Calculated properties

PBEsol on r2SCAN geometries run on zirconium disilicide (space group #63), Ca diffusion by exchange with a vacancy, on Si's site, paired with a Si vacancy, axes c < a < b, rich limits from the pure elements or spontaneous vacancy formation, competing phases ignored (remark: the same calculation in r2SCAN missed its lab check; diffusion in real samples may be far faster) finished: activation energy of diffusion with equilibrium vacancies (Zr-rich) = 0.75 eV, activation energy of diffusion with equilibrium vacancies (Si-rich) = 1.89 eV
DD-PBE0 on HSE06 geometries run on hafnium oxide (space group #29), C(O)-Y(Hf) complex, charge 0, spin 1/2, on the O site with 4 Hf at a mean 2.18 Å, about C1 symmetry, nucleus: Y with 7 O at 2.16 to 3.00 Å and 1 C at 2.59 Å, part of the defect, 2.59 Å from the atom with the most spin (remark: the electron may be partly the host's own; the isotropic part lacks core polarization) finished: isotropic ⁸⁹Y hyperfine coupling a = -10.5 MHz, axial ⁸⁹Y hyperfine coupling b (A∥ = a + 2b) = -2.89 MHz
transition-state theory on RPBE//r2SCAN+rVV10 run on Pd(111) + 1.0 Cl nm⁻² (terrace), etch step *PdCl + *Cl → PdCl2(g) (the Pd is an adatom, and takes Cl from the terrace), in-plane supercell area: 1.05 nm2 (remark: not checked against measurements; a higher saddle may lie on the way; its electronic state is in doubt; the products lie above the transition state) finished: log10 of the rate constant of crossing the barrier in s⁻¹ (25 °C) = 11.8
r²SCAN run on diffusion of the pair of substitutional Cu and a vacancy on Si sites along the (114)[1-10] symmetric tilt grain boundary in C11b WSi2 (remark: not checked against measurements) finished: migration barrier (along [1-10]) = 1.46 eV, migration barrier (along [22-1]) = 3.46 eV
PBEsol on r2SCAN geometries run on reconstructed amorphous SiO₂ with F, one impact of a neutral 35 eV Ar atom, incident along the normal, aimed at a point 0.1 Å from the highest atom, which is F, on a line that passes 0.10 Å from F 0.8 Å above the top and 1.02 Å from Si 0.4 Å below the top, slab at 0 K, at the moment of the greatest force on the projectile (remark: not checked against measurements; one trajectory, not a mean; a learned potential made the glass) finished: potential energy (relative to the slab at rest and the projectile far away) = 13.57 eV
r2SCAN-D4/SMD//B3LYP-D4 run on the aqueous cleavage of the Si-N bond of SiF3-NHSi(NH2)3 (a cluster model of silicon nitride) by H3PO4, 3 further explicit waters, etchant at 1 mol/L, associative path (remark: this method missed its lab check; ωB97M-V's Si-N barriers are far below those from measured etch rates) finished: Gibbs energy barrier at 25 °C (largest rise from the reactants or any minimum reached first) = 28.5 kJ/mol, log10 of the Eyring rate per bond in s⁻¹ (25 °C, 1 mol/L of etchant) = 7.8
ωB97M-V/C-PCM//B3LYP-D4 run on the aqueous oxidation of the Ge-Ge bond of GeH(GeH3)2-GeH3 (a cluster model of germanium) by H2O2 with NH3, 3 further explicit waters, etchant at 1 mol/L, its parts already together, one-step oxidation (remark: this method missed its lab check; ωB97M-V's barriers for Ge and SiGe are far above those from measured etch rates) finished: Gibbs energy barrier at 25 °C (largest rise from the reactants or any minimum reached first) = 145.1 kJ/mol, log10 of the Eyring rate per bond in s⁻¹ (25 °C, 1 mol/L of preassociated etchant) = -12.6
PBEsol on r2SCAN+rVV10 geometries run on shorted metal-ferroelectric-metal structure of Pca2_1 Hf₀.₅Zr₀.₅O₂(001) with O-terminated IrO₂(100) as top and bottom electrodes, 8 cation planes thick, ordered alloy, rutile IrO2 strained to fit the film, abrupt single-domain model, polarization counted from cubic fluorite, with 1/2 O removed for each outermost cation at its top interface, at the top electrode (remark: the same calculation in r2SCAN+rVV10 missed its lab check; an electrode reconstructed; includes any change in the interface's bonding) finished: change in the electron barrier on polarization switching (pointing away from the electrode minus toward it) = 0.60 eV
LC-ωPBE-D3(BJ)/SMD//B3LYP-D4 run on aqueous cleavage of the Si-O bond of SiH2(SiH3)-OH (a cluster model of silicon) by F⁻, 1 M etchant, 3 more waters treated explicitly, associative channel (remark: this method missed its lab check; rough, as its top isn't a saddle) finished: log10 of the Eyring rate per bond in s⁻¹ (25 °C, 1 mol/L of etchant) = -3.6
ωB97M-V//ωB97X-D3(BJ) run on gas-phase dissociation Sc(NMe2)3⁻ → Sc(NMe2)2⁻ + NMe2 (remark: not checked against measurements) finished: dissociation energy at 0 K = 3.31 eV
HSE06-D3//r2SCAN+rVV10 run on SiHMe3 adsorbed on bare β-Si3N4(0001), coverage 0.67 per nm², reacted: split into SiC2H7 (on N and Si) and CH3 (on Si), 1 Si-C bond opened (remark: not checked against measurements; the surface is metastable, as it has a lower form; other products may be lower) finished: reactive adsorption energy from the gas (negative if exothermic) = -4.59 eV
optB88-vdW//rev-vdW-DF2 run on reaction Cu(hfac)(vtms)(g) + 4 O2(g) + 5/3 NH3(g) → Cu(s) + vtms(g) + 5 CO2(g) + 5/6 N2(g) + 6 HF(g), hfac: hexafluoroacetylacetonate, vtms: vinyltrimethylsilane, SiC5H12 (remark: this method missed its lab check, putting depositions too far uphill) finished: electronic reaction energy = -17.90 eV, reaction free energy with each gas at 1 bar (200 °C) = -22.42 eV, reaction free energy with each gas at 1 bar (300 °C) = -23.31 eV, reaction free energy with each gas at 1 bar (400 °C) = -24.20 eV
r²SCAN run on Ru impurity in a Σ7 [1̄11](321) symmetric tilt boundary of FCC Rh, substitutional (Rh replaced), solute loading 3.7 atoms per nm² finished: shortest Ru-Rh distance = 2.47 Å, Bader charge of the Ru solute = 0.23 e, expansion normal to the boundary, relative to the clean one = -0.01 Å
HSE run on cubic yttrium oxide (space group #206), N(O)-Hᵢ complex, charge -1, spin 1/2, about C1 symmetry, nucleus: H with 1 N at 1.03 Å and 3 Y at 2.37 to 2.53 Å, part of the defect, 2.53 Å from the atom with the most spin (remark: this charge is never the stable one) finished: isotropic ¹H hyperfine coupling a = -0.39 MHz, axial ¹H hyperfine coupling b (A∥ = a + 2b) = 0.90 MHz, net spin on the atom (in its Voronoi cell) = 0.002 electrons
r2SCAN+rVV10 run on OH/Si(111) at 1 ML coverage (one OH atop each surface Si), gain peak (mostly the umbrella of CH3 bonded to Si) in the infrared difference spectrum (after less before, reacting groups only, field normal to the surface, 20 cm-1 line width) of the step O-H* + SiMe3(NMe2) → O-SiMe3* + HNMe2, slab model with a cell area of 1.2 nm² (remark: not checked against measurements; an idealized termination; the product may have lower forms) finished: infrared intensity gained (per cell, as that of one line of the same height) = 23 km/mol
r2SCAN+rVV10 run on Zn-Ti co-doped h-BN-like AlN (8.33% Zn, 8.33% Ti of cation sites), constrained to be planar, lattice-matched in plane to wurtzite (0001), biaxially strained by +3%, one SQS supercell (Al₄₀Zn₄Ti₄N₄₈) finished: effective coordination number of Al = 4.1, mean bond length of Al = 1.901 Å, effective coordination number of Zn = 4.1, mean bond length of Zn = 2.006 Å, effective coordination number of Ti = 4.4, mean bond length of Ti = 1.944 Å
r2SCAN-D4/SMD//B3LYP-D4 run on ZrF₃-NH₂ + HF/H₃O⁺ reaction (aq, Zr–N cleavage, cluster model of oxidized Zr nitride surface), 3 extra explicit H2O, [preassociated etchant] = 1 M, via initial coordination of the entering group to the metal (remark: this method missed its lab check; includes the metal's uptake of water; the metal may hold too few waters) finished: Gibbs energy of the reactant complex relative to the separated reactants (25 °C) = -157.8 kJ/mol, Gibbs energy of the first transition state relative to the separated reactants (Zr-F forms and H transfer, 25 °C) = -139.7 kJ/mol, Gibbs energy of the intermediate relative to the separated reactants (with the bond whole and a new group other than water on the metal, 25 °C) = -171.1 kJ/mol, Gibbs energy of the second transition state relative to the separated reactants (Zr-N breaks and H transfer, 25 °C) = -120.4 kJ/mol, Gibbs energy of the product complex relative to the separated reactants (25 °C) = -216.1 kJ/mol
PBEsol on HSE06 geometries run on HfO₂/SiO₂/strained-Si₀.₇₅Ge₀.₂₅(001) stack (Si in-plane lattice parameter), P on Si's site with added H (charge 0; 1.9 Å into the Si0.75Ge0.25 from the Si0.75Ge0.25/SiO2 interface at the channel's upper face; nearest its centre are P at 1.3 Å, H at 1.3 Å and Si at 1.5 Å) in a stack (remark: atoms' shifts narrowly missed their lab check; one small model of the interface; the alloy is an ordered stand-in) finished: initial-state Si 2p binding-energy shift caused by the defect (one atom 3.4 Å from the defect's centre) = -0.13 eV, initial-state Si 2p binding-energy shift caused by the defect (one atom 3.5 Å from the defect's centre) = 0.03 eV, initial-state O 1s binding-energy shift caused by the defect (one atom 3.7 Å from the defect's centre) = 0.04 eV, initial-state Ge 2p binding-energy shift caused by the defect (one atom 3.8 Å from the defect's centre) = -0.45 eV, initial-state O 1s binding-energy shift caused by the defect (one atom 3.8 Å from the defect's centre) = -0.10 eV, initial-state Ge 2p binding-energy shift caused by the defect (one atom 4.1 Å from the defect's centre) = -0.04 eV
r2SCAN-D4/SMD//B3LYP-D4 run on aqueous cleavage of the Si-P bond of SiH2(OH)-PH2 (a cluster model of phosphorus-doped silicon) by water (helped by H3PO4), 1 M etchant, 3 more waters treated explicitly, associative channel (remark: this method missed its lab check) finished: Gibbs energy barrier at 25 °C (largest rise from the reactants or any minimum reached first) = 67.1 kJ/mol, log10 of the Eyring rate per bond in s⁻¹ (25 °C, 1 mol/L of etchant) = 1.0
rev-vdW-DF2 run on bare Ga₂O₃(010) in its β phase, ordered monolayer of the sulfonic acid C6H6O3S (R-SO3H → RSO3* + H*, R = phenyl, H* on a surface anion), 3-molecule cell, 4.37 molecules/nm² finished: mean number of bonds to the surface = 1.67 per molecule, mean bond length from the molecule's O to the surface's Ga = 2.04 Å
HSE run on H interstitial near the o-HfO₂(100)/a-SiO₂ interface, 3.5 Å from interface 1 on the orthorhombic HfO₂ side, q = +1: bonded to 1 O, q = -1: bonded to 3 Hf (remark: one site in one model; a metastable level; the H stays a proton, with its electrons on the stack's own atoms; this method missed its lab check) finished: transition level above valence band of orthorhombic HfO2 (+1/0) = 5.49 eV, transition level below conduction band of orthorhombic HfO2 (+1/0) = 0.54 eV, transition level above valence band of amorphous SiO2 (+1/0) = 6.07 eV, transition level below conduction band of amorphous SiO2 (+1/0) = 1.40 eV, transition level above valence band of orthorhombic HfO2 (0/-1) = 2.45 eV, transition level below conduction band of orthorhombic HfO2 (0/-1) = 3.58 eV
r²SCAN run on In-Ga-Zn oxide (amorphous, 1:2:1 metal atomic ratio), O atom (bonded to 2 In and 1 Ga; 2.58 Å from the defect) at interstitial H (charge -1; as H on metal; nearest metals Ga at 1.6 Å, Ga at 1.8 Å, Ga at 2.8 Å, In at 3.0 Å and Ga at 3.2 Å) (remark: such values missed their lab check; a learned potential made the glass; usually not the lowest form at this charge) finished: quadrupole coupling C_Q of ¹⁷O = 4.83 MHz, field-gradient asymmetry η = 0.55
HSE run on rutile germanium dioxide, point defect Cu(Ge), charge -2, spin 1/2, about C2h symmetry, nucleus: Ge with 6 O at 1.80 to 1.93 Å, 2.83 Å from the atom with the most spin, mean of 2 alike finished: quadrupole coupling eQVzz/h of ⁷³Ge = -30.3 MHz, field-gradient asymmetry η = 0.15, net spin on the atom (in its Voronoi cell) = 0.000 electrons, net s spin on the atom (in its PAW sphere) = -0.001 electrons
r²SCAN run on P substituting for Cu at the coincidence interface of Al-terminated θ-CuAl2(001) with N-terminated WC-type TaN(0001), one solute atom per 1.08 nm², matched at 3:15 surface cells, rotated by 15°, TaN strained by 0.1% and -3.7% (remark: not checked against measurements; an idealized interface, with no sites tried inside the TaN; the conductor would break within itself first; the fracture surfaces are metastable) finished: free-surface segregation energy from a substitutional site in bulk CuAl2 (negative if bound) (solute on the CuAl2 fracture surface) = -2.21 eV